Task: estimate the PBE result for HfTi3Si2Ge2 in Pm (-3.6% uniaxial strain along [100], other dimensions held).
Answer: average nearest-neighbor distance ⟨dNN⟩ 2.520 Å, minimum distance from Ti to its nearest neighbors 2.523 Å and maximum first-shell bond length around titanium 2.893 Å

Task: estimate the PBE result for a sheet of ZrSSe.
Answer: average nearest-neighbor distance ⟨dNN⟩ 2.616 Å, distance between the outermost atomic planes 3.030 Å, unit-cell edge length a 3.740 Å and average nearest-neighbor distance at the 6-coordinate Zr site 2.640 Å

Task: estimate the r²SCAN result for BaCaHfZrO6 in I-4 (biaxially strained by +1% in the (100) plane, cell otherwise fixed).
Answer: average nearest-neighbor distance ⟨dNN⟩ 2.202 Å, minimum distance from Hf to its nearest neighbors 2.084 Å and maximum first-shell bond length around hafnium 2.095 Å

Q: What does PBEsol give for a free-standing 2D crystal of GeSb2SeTe3 (uniaxial strain εyy = +2.4%, y in-plane and ⊥ shortest lattice vector)?
A: The average nearest-neighbor distance ⟨dNN⟩ is 2.896 Å, the distance between the outermost atomic planes is 10.75 Å, the minimum distance from Se to its nearest neighbors is 2.635 Å, the maximum first-shell bond length around selenium is 2.700 Å and the in-plane transverse strain is -0.635 %.

Q: What does PBE give for Fe2Co3Pd3 in P-4m2 (on the lattice of Fe2Co3Ni3)?
A: The average nearest-neighbor distance ⟨dNN⟩ is 2.458 Å and the average nearest-neighbor distance at the 12-coordinate Pd site is 2.514 Å.

Q: What does PBE give for CaAl2 in Fd-3m (at the lattice parameters of CaIr2)?
A: The average nearest-neighbor distance ⟨dNN⟩ is 2.835 Å and the average nearest-neighbor distance at the 6-coordinate Al site is 2.681 Å.

Q: What does r²SCAN give for Cs3LaBr6 in Fm-3m (on the lattice of Cs3YBr6)?
A: The average nearest-neighbor distance ⟨dNN⟩ is 3.218 Å and the average nearest-neighbor distance at the 6-coordinate La site is 2.883 Å.

Task: estimate the PBEsol result for PdNiGe2 in Pmn21 (+1.5% biaxial strain in the (001) plane, other dimensions held).
Answer: average nearest-neighbor distance ⟨dNN⟩ 2.425 Å, minimum distance from Ni to its nearest neighbors 2.433 Å and maximum first-shell bond length around nickel 2.950 Å

Q: What does PBEsol give for AuCu6 in R-3m (-1.5% uniaxial strain along [0001], other dimensions held)?
A: The average nearest-neighbor distance ⟨dNN⟩ is 2.495 Å, the minimum distance from Au to its nearest neighbors is 2.633 Å and the maximum first-shell bond length around gold is 2.706 Å.

Task: estimate the r²SCAN result for NaPb3 in P4/mmm (biaxially strained by -2.25% in the (110) plane, cell otherwise fixed).
Answer: average nearest-neighbor distance ⟨dNN⟩ 3.340 Å, minimum distance from Na to its nearest neighbors 3.340 Å and maximum first-shell bond length around sodium 3.420 Å

Task: estimate the PBE+D3(BJ) result for Sb2Te3 in R-3m (-4.5% biaxial strain in the (0001) plane, other dimensions held).
Answer: average nearest-neighbor distance ⟨dNN⟩ 2.981 Å, minimum distance from Sb to its nearest neighbors 2.956 Å and maximum first-shell bond length around antimony 3.081 Å

Task: estimate the PBE+D3(BJ) result for ZrSnSSe3 in P3m1 (at the lattice parameters of TiSnSSe3).
Answer: average nearest-neighbor distance ⟨dNN⟩ 2.631 Å and average nearest-neighbor distance at the 6-coordinate Zr site 2.611 Å